Calculated properties

We ran r²SCAN ΔSCF on the oxygen self-interstitial next to a magnesium dopant on a zinc site in monoclinic InGaZnO4 (IGZO) (P2/m) (Ga and Zn ordered in rows, charge +2, atom: O with 2 O at 1.46 to 1.51 Å, 1 In at 2.29 Å and 1 Mg at 2.39 Å, part of the defect) (remark: such values missed their lab check; less sure, as charge may have moved towards the hole) and found that its O 1s XPS chemical shift vs. the mean of all oxygen sites in the defect-free crystal is 5.07 eV and its final-state contribution to the O 1s core-level shift relative to the average over O sites in the perfect crystal is -0.41 eV.